DFT results

Compound  Symmetry  Method  Volume [Å³/atom]
NiPt2Ti3Ge3  I-4m2  PBE  17.0
Al3N2As  P3m1  PBEsol  13.6
Ti2ZrGeO8  Pm  PBEsol  17.1
GaAlAu  F-43m  r²SCAN  18.2
MgCdTe2  R3m  MACE-MPA-0 (machine-learned potential)  35.7
SnHfO4  P2_1/m  PET-OMat-S+D3(BJ) (machine-learned potential)  11.7
Au2K10AsP3  P3m1  PBEsol  32.0
CuCo2Ta  P3m1  PET-OMat-S (machine-learned potential)  13.3
LiNa3C4  Pmm2  PBE  16.7
Zn3MgO4  Amm2  LDA  12.0
Al2AsP  P-4m2  PBEsol+D3(BJ)  21.1
Zr2LaNaO6  Imm2  MACE-MPA-0 (machine-learned potential)  13.9